Computed values

Q: What does DFT (PBEsol) give for Ag substituted on the Co sublattice at the Si-terminated CoSi₂(111) ‖ β-Si₃N₄(0001) coincidence interface (solute coverage 1 atom per 0.49 nm², 4:1 coincidence cell, 0° rotation, Si₃N₄ strained -1.2% and -1.2%) (remark: the same calculation in r2SCAN missed its lab check; an idealized interface, with no sites tried inside the Si3N4; depends on the coverage, as the cell is narrow; the fracture surfaces are metastable)?
A: The Rice-Wang embrittlement energy per solute atom, signed negative for embrittlers and positive for cohesion enhancers, solute ending up on the CoSi₂ fracture surface is -0.52 eV.

Task: estimate the DFT (PBEsol) result for interstitial O at the Si-terminated NiSi₂(111)/N-terminated TiN(111) coincidence interface (solute coverage 1 atom per 0.88 nm², 7:12 coincidence cell, 10.9° rotation, TiN strained -2.8% and -2.8%) (remark: the same calculation in r2SCAN missed its lab check; an idealized interface, with no sites tried inside the TiN; the fracture surfaces are metastable; the conductor would break within itself first).
Answer: Rice-Wang embrittlement energy per solute atom, signed negative for embrittlers and positive for cohesion enhancers, solute ending up on the TiN fracture surface 2.68 eV

Q: What does RPBE give for Rh at the (10-12)[1-210] symmetric tilt grain boundary in hcp Ru (one solute atom per 0.69 nm²) (remark: only its sign in r2SCAN was checked against measurements)?
A: The ΔW_sep per solute atom (Rice-Wang), solute at the most stable site of either fracture surface, negative for embrittlement is -0.33 eV.

Q: What does r2SCAN meta-GGA give for Ar segregated at the Σ9 (221)[11̄0] symmetric tilt grain boundary in bcc Mo (A = 0.89 nm² per solute) (remark: only its sign was checked against measurements)?
A: The effect of solute on work of separation, per solute atom, Rice-Wang (positive = cohesion-enhancing, negative = embrittling), without solute rearrangement to other surface sites is -4.42 eV and the areal change in separation energy caused by the solute, with no solute rearrangement to other sites on the fracture surface is -0.79 J/m2.